DFT (r2SCAN) gives a neutral Ni vacancy (site 3 of 3) in CrRh2Ni5 in Pbam (32-atom cell) (remark: doubtful: the cells may be in different spin or electronic states, so their differences needn't come from the stated change) a net spin moment of the cell of 20.65 μB.

PBEsol+SOC gives Nb substituting for Ca in CaF2 in Fm-3m (5% Nb) (remark: doubtful: a missing or small moment may come from starting with too little spin, or none) a net spin moment of the cell of 1.006 μB and a largest spin moment on one atom of 0.784 μB.

DFT (r2SCAN) predicts that Hf at the Ag position in chalcopyrite silver aluminum disulfide in I-42d (1 in every 8 substituted) has a net spin moment of the cell of 2.923 μB.

MS0 predicts that a neutral In-site vacancy (site 2 of 2) in Y3Sc3In2N8 in P2/m (simulation box of 32 atoms) has a net spin moment of the cell of 3.002 μB and a largest spin moment on one atom of 0.314 μB.

HISS gives Mn at the Ti position (site 2 of 2) in HfTi4NbN6 in P4/mmm (1 in every 16 substituted) a net spin moment of the cell of 4.603 μB and a largest spin moment on one atom of 4.094 μB.

r²SCAN+rVV10 gives Si at the O position in AgNCO in Cmcm (8.33% Si substitution) a net spin moment of the cell of 2 μB and a largest spin moment on one atom of 0.168 μB.

r²SCAN+D3(BJ) gives In at the Cd position in ordered Mg0.5Cd0.5I2 in R-3m (1 in every 4 substituted) (remark: doubtful: the moment doesn't fit the electron count, so bands are partly filled on this k-mesh) a net spin moment of the cell of 0.778 μB and a largest spin moment on one atom of 0.279 μB.

TASK predicts that Mn substituting for B in cubic BAs in F-43m (1 in 27) has a net spin moment of the cell of 4 μB and a largest spin moment on one atom of 3.789 μB.